Computed values

SevenNet-l3i5 (machine-learned potential) run on monoclinic ordered Ga0.8Al0.2P0.8Sb0.2 (Cm) (remark: without LO-TO splitting) finished: ω_max(Γ) = 402 cm⁻¹
GGA-PBEsol run on In4S3Se3 (C2) (remark: without LO-TO splitting) finished: ω_max(Γ) = 295 cm⁻¹
SevenNet-l3i5 (machine-learned potential) run on tetragonal Sc4SbTe3 (I4/mmm) (remark: without LO-TO splitting) finished: ω_max(Γ) = 198 cm⁻¹
PET-MAD-S 1.6 (machine-learned potential) run on TaPt (Cmcm) (remark: without LO-TO splitting) finished: ω_max(Γ) = 184 cm⁻¹
GGA-PBEsol run on hexagonal Mg3Y3PtPd2 (P-62m) (remark: without LO-TO splitting) finished: ω_max(Γ) = 293 cm⁻¹
PET-MAD-S 1.6 (machine-learned potential) run on Ca3Mg2Al7 (C2/m) (remark: without LO-TO splitting) finished: ω_max(Γ) = 342 cm⁻¹
MACE-MPA-0 (machine-learned potential) run on BeHgZn3Te5 (Imm2) (remark: without LO-TO splitting) finished: ω_max(Γ) = 464 cm⁻¹
EAM (force field) run on trigonal Ti3MoAl2 (P-3m1) (remark: without LO-TO splitting) finished: ω_max(Γ) = 272 cm⁻¹
PET-OMAD-S (machine-learned potential) run on BeZn2SeTe2 (P3m1) (remark: without LO-TO splitting) finished: ω_max(Γ) = 508 cm⁻¹
GGA-PBEsol run on MnPd4Cu4 (I4/mmm) (remark: without LO-TO splitting) finished: ω_max(Γ) = 256 cm⁻¹
GGA-PBEsol run on monoclinic SrTeF6 (C2/m) (remark: without LO-TO splitting) finished: ω_max(Γ) = 554 cm⁻¹
SevenNet-0+D3(BJ) (machine-learned potential) run on monoclinic ordered In0.875Ga0.125Se0.625S0.375 (Pm) (remark: without LO-TO splitting) finished: ω_max(Γ) = 272 cm⁻¹
PET-OMat-S (machine-learned potential) run on tetragonal V7Ru (I4/mmm) (remark: without LO-TO splitting) finished: ω_max(Γ) = 296 cm⁻¹
r²SCAN run on orthorhombic Fe5Si (Cmmm) (remark: doubtful: it relaxed to a cell whose proportions differ from the given one's by over 8%; without LO-TO splitting) finished: ω_max(Γ) = 351 cm⁻¹
GGA-PBEsol run on orthorhombic La2AlSi (Pmc21) (remark: without LO-TO splitting) finished: ω_max(Γ) = 332 cm⁻¹
GGA-PBEsol run on PdCuAsO (P4/nmm) (remark: without LO-TO splitting) finished: ω_max(Γ) = 521 cm⁻¹
EAM (force field) run on trigonal Pt2NiCu9 (P-3m1) (remark: without LO-TO splitting) finished: ω_max(Γ) = 288 cm⁻¹
PET-OMat-S (machine-learned potential) run on BaAgSi (Immm) (remark: without LO-TO splitting) finished: ω_max(Γ) = 360 cm⁻¹
GGA-PBEsol run on rhombohedral CoNiCu2 (R-3m) (remark: without LO-TO splitting) finished: ω_max(Γ) = 293 cm⁻¹
GGA-PBEsol run on Mg2Pb3S3Se2 (R3m) (remark: without LO-TO splitting) finished: ω_max(Γ) = 289 cm⁻¹
MACE-MPA-0 (machine-learned potential) run on tetragonal V4AgS8 (I-4m2) (remark: without LO-TO splitting) finished: ω_max(Γ) = 367 cm⁻¹
GGA-PBEsol run on orthorhombic In2VO5 (Cmcm) (remark: without LO-TO splitting) finished: ω_max(Γ) = 733 cm⁻¹
GGA-PBEsol run on tetragonal Ti4MnCo5 (P4/mmm) (remark: without LO-TO splitting) finished: ω_max(Γ) = 329 cm⁻¹
PET-OMAD-S (machine-learned potential) run on trigonal CaMgCu2P2 (P-3m1) (remark: without LO-TO splitting) finished: ω_max(Γ) = 325 cm⁻¹